First-principles data

[scalar-relativistic r2SCAN] an isolated pair of neutral Ar and Rb atoms, lowest electronic state found, positive if the Rb end is positive: μ at 3 Å separation = -1.85 D, μ at 3.25 Å separation = -1.70 D, μ at 3.5 Å separation = -1.48 D
[PBEsol at r2SCAN's lattice] 4H-carborundum, Cl–H defect pair (Cl_C–Hᵢ), 4H polytype, charge +2, Cs symmetry (remark: the structure may be metastable in r2SCAN): bond length r(H–Si) in the defect centre = 1.498 Å
[HISS] O-site vacancy near the SiO₂ (nitrided)/SiC (4H, polar faces) interface, 0.4 Å into the amorphous SiO2 from interface 1, the Si face, (0001), of 4H-SiC against nitrided SiO2, total charge 0, reaction: Si-Si + H2O → Si-OH + H-Si (remark: one path at one site in one model; may include a change elsewhere in the stack; not checked against measurements): initial-state energy, EIS, with the lone neutral site and H₂O in the gas phase as the energy zero = -0.10 eV, TS energy referenced to the separated reactants, neutral site and gas-phase H₂O = 0.97 eV, EFS relative to neutral site + H₂O(g) = -1.12 eV
[r2SCAN+rVV10] atomic F adsorbed on Ir(111), with a quarter layer of O in fcc hollows (2×2), coverage 0.98 per nm²: d_min(F_ads-Ir_surf) = 1.94 Å
[harmonic transition-state theory on optB88-vdW//rev-vdW-DF2] reaction Al(MeCp)(CH3)2* → Al(CH3)2* + (MeCp)* on Al/Sc-terminated Al3Sc(111) (remark: the same calculation in rev-vdW-DF2 missed its lab check on barriers): log10 kf(200 °C) in s⁻¹ = 11.9, log10 kf(300 °C) in s⁻¹ = 12.1, log10 kf(400 °C) in s⁻¹ = 12.2, log10(k_rev/s⁻¹) at 300 °C, per site at unit coverages = 4.6, log10 of the reactive sticking coefficient at 300 °C = 0.0
[HISS] peroxide center from intrinsic hole trapping (q = +2) in amorphous indium-gallium-zinc oxide with a metal atom ratio of 3:1:2, on atoms within a few Å of an O site at the top of the valence band, originally bonded to Ga at 1.97 Å, Zn at 1.97 Å, Zn at 2.01 Å, Zn at 2.03 Å, Fermi level at the conduction band minimum, against the perfect film (remark: a learned potential made the glass; not checked against measurements, and a related check on crystals missed; one site in one model): formation energy at charge +2 = 3.49 eV
[r2SCAN+rVV10] OH-terminated amorphous SiO₂ (4.1 OH/nm²), reaction O-H* + O-SiH2(NEt2)* → (O)2SiH2* + HNEt2 (later ligand exchange; following O-H* + SiH2(NEt2)2 → O-SiH2(NEt2)* + HNEt2; the grafted Si is bonded to one O of the surface), 1.45 nm² cell (remark: one patch of a glass that a learned potential made): d(H–N) at the TS (bond formed) = 1.07 Å, d(Si–O) at the TS (bond formed) = 2.52 Å, TS bond length of the O–H bond that is cleaved = 1.54 Å, TS bond length of the Si–N bond that is cleaved = 1.84 Å, νi(TS), lower bound = 130 cm^-1
[RPBE] LuSi (Cmcm), jump of one host Si atom into a neighboring Si vacancy, 3.75 Å jump with fractional vector 0, 0, -1 (remark: not checked against measurements): forward hop barrier = 3.19 eV
[ωB97M-V//ωB97X-D3(BJ)] Mn(CO)₅ + Mn(CO)₅ dissociation channel of the isolated Mn₂(CO)₁₀ molecule (remark: not checked against measurements): D_0 = 1.62 eV
[LAK on r2SCAN geometries] amorphous InGaZnO4 of low density (5.53 g/cm³), metal with the most spin at an O vacancy holding one H (charge 0; with one electron trapped on metals) (remark: not checked against measurements; a learned potential made the glass; the isotropic part lacks core polarization; such forms are almost never the stable ones; most sites may ionize in a larger cell): isotropic ¹¹⁵In hyperfine coupling (mean over 15 sites where that is In) = 4715 MHz, isotropic hyperfine coupling constant (hfcc) of indium-115, minimum for the 15 sites in which that atom is indium = 2350 MHz, maximum isotropic ¹¹⁵In hyperfine coupling constant among 15 sites where that atom is In = 9100 MHz, scatter (1σ) of the isotropic ¹¹⁵In hyperfine coupling (over 15 sites where that is In) = 1781 MHz, isotropic ¹¹⁵In hyperfine coupling (mean over the 5 sites where it's bonded to 3 O) = 6345 MHz, isotropic ¹¹⁵In hyperfine coupling (mean over the 6 sites where it's bonded to 4 O) = 4223 MHz
[HSE06-D3(BJ)//r2SCAN+rVV10] Cl-terminated Si(111) (one Cl per surface Si atom), etch step (*Si)3SiCl + MeOH(g) → (*Si)3Si(OCH3) + HCl(g) (MeOH replacing Cl), 1.15 nm² cell (remark: its k-points omit Γ, so the gap may be too wide): vacuum-referenced energy of the slab's lowest unoccupied state after reaction and desorption of any volatile product = -4.32 eV
[HSE06 on r2SCAN+rVV10 geometries] slab model of the orthorhombic Pca21 HfO₂ (110) surface (free-standing, 8 cation layers), polar axis c, at +1.5% biaxial strain, bare (remark: not checked against measurements): specific surface energy (mean of both faces, relative to the equally strained crystal) = 1.59 J m-2, E − E_bulk(monoclinic P21/c, unstrained) = 555.1 meV per cation, relative energy of the identically strained bulk counterpart (unstrained monoclinic P21/c bulk taken as zero) = 89.6 meV per cation, vacuum-level difference ΔE_vac between the two sides (absolute value) = 0.00 eV
[LDA] polar o-phase of Hf₀.₅Zr₀.₅O₂ (Pca2_1) with Ge substituting 3.12% of the cations and 1.56% of the O sites left vacant without charge compensation, stress-free, one quasi-random Zr16Hf15GeO63 cell, uniform polarization reversal with oxygen crossing the cation planes, through Pbcm (remark: not checked against measurements): ferroelectric switching barrier = 140.1 meV per formula unit, energy of the switched state relative to the initial state, with the dopant sites unchanged = 1.0 meV per formula unit, spontaneous polarisation along c, taken as half the switched charge = 68.1 μC/cm2
[r²SCAN] β-trisilicon tetranitride, C–O defect pair (C_Si–O_N), charge +1, on the N site with 3 Si at 1.73 Å, atom: N with 1 C at 1.40 Å and 2 Si at 1.81 to 1.84 Å, 1.4 Å from the defect: ground-state Bader charge of N = -1.81 e, Δq_Bader(N) relative to the pristine bulk = 0.50 e
[r²SCAN] moly disilicide (MoSi₂) (I4/mmm), C11b structure, in compression along [100], other stresses relaxed (remark: past the first instability in r2SCAN): min. Si-Si distance at max. stress (neighbors defined at zero strain) = 2.57 Å, d_max(Si–Si) at peak stress over the neighbour pairs of the undeformed lattice = 2.69 Å, minimum Mo–Si distance at maximum stress among atoms that are neighbors in the unstrained crystal = 2.56 Å, largest separation of initially neighbouring molybdenum and silicon atoms at the highest stress reached = 2.71 Å
[B2GP-PLYP-D3(BJ)//ωB97X-D3(BJ)] the gas-phase ion-pair formation e⁻ + RuH(PF3)3 → Ru(PF3)3⁺ + H⁻ + e⁻ (remark: not checked against measurements): thermochemical onset at 0 K = 9.74 eV
[CCSD(T)//PBE0-D3(BJ)] gas-phase reaction Al(C2H5)2(EtCp) → Al(cyclo[C(CH2CH2)CHCHCHCH])(C2H5) + C2H6 (remark: not checked against measurements): enthalpy change for the reaction at 298 K = 53.3 kJ mol⁻¹
[HSE06 on r2SCAN geometries] indium zinc oxide (amorphous, 1 In per 5 Zn), In atom (bonded to 4 O and 1 H; to 5 O without the defect; 1.94 Å from the defect) at an O vacancy holding two H (charge 0; as two H on metals; the missing O was bonded to 1 In and 3 Zn; nearest metals Zn at 2.0 Å, Zn at 2.1 Å, In at 2.4 Å, Zn at 2.6 Å and Zn at 2.6 Å) (remark: such values missed their lab check, which had only other elements; a learned potential made the glass): indium-115 quadrupolar coupling C_Q = 182 MHz
[harmonic transition-state theory on r2SCAN+rVV10//rev-vdW-DF2] the reaction CH3NC* → CH2NC* + H* on Rh(111) (remark: the same calculation in rev-vdW-DF2 missed its lab check on barriers; the slab's lower magnetic state isn't used): log10 kf(200 °C) in s⁻¹ = 4.5, log10 kf(300 °C) in s⁻¹ = 5.6, log10 kf(400 °C) in s⁻¹ = 6.4, log10(k_rev/s⁻¹) at 300 °C, per site at unit coverages = 6.6
[transition-state theory on r2SCAN+rVV10 (no better than guessing on published processes)] pristine Cu(111) against a methylated amorphous SiO₂ model of SiOCH bearing 2.8 Si-CH₃ and 1.4 OH groups per nm², initial uptake of RuO4 after the inhibitor butanoic acid (100 Pa; a full layer wherever it stays), precursor at 10 Pa (remark: this method missed its lab check on sticking probabilities; first steps on ideal surfaces, not a film's selectivity; one patch of a glass that a learned potential made; the slab may have a lower form; this approach missed its lab check on selectivity; uptake on Cu(111) is rough; uptake on SiOCH may be too low): log10(R_Cu(111)/R_SiOCH) for uptake at 150 °C = -1.3, log10(R_Cu(111)/R_SiOCH) for uptake at 250 °C = -1.0
[PBE0-D3(BJ)//ωB97X-D3(BJ)] gas-phase dissociation Rh(acac)(CO) → Rh(acac) + CO, acac: acetylacetonato (remark: not checked against measurements; a ground state's spin is unsure): D_0 = 2.39 eV
[ωB97M-V//PBE0-D3(BJ)] the gas-phase reaction In(dmamp) → In + dmamp, dmamp: 1-dimethylamino-2-methyl-2-propoxo (remark: not checked against measurements; spin-orbit coupling is treated only roughly): bond-breaking enthalpy at 298 K = 366.9 kJ mol⁻¹, Gibbs free energy of reaction at 298 K and 1 bar = 325 kJ mol⁻¹, Gibbs free energy of reaction at 500 K and 1 bar = 296 kJ mol⁻¹, Gibbs free energy of reaction at 700 K and 1 bar = 266 kJ mol⁻¹
[r2SCAN with semicore states] amorphous InGaZnO_x (In/Ga/Zn molar ratio 1/1/4), Zn atom (bonded to 4 O at 1.89 to 2.08 Å), defect-free, quenched sample 4 (remark: such values missed their lab check; a learned potential made the glass): nuclear quadrupole coupling constant C_Q of ⁶⁷Zn = -21.6 MHz
[HSE06 on r2SCAN geometries] amorphous In-Ga-Zn oxide (In:Ga:Zn = 3:2:1), In atom (bonded to 5 O; 3.83 Å from the defect) at an O vacancy (charge +2; the missing O was bonded to 3 In and 1 Ga; nearest metals Ga at 2.1 Å, In at 2.3 Å, In at 2.4 Å, In at 2.8 Å and Zn at 2.9 Å) (remark: such values missed their lab check, which had only other elements; a learned potential made the glass; includes a lasting rearrangement of the glass): indium-115 quadrupolar coupling C_Q = -210 MHz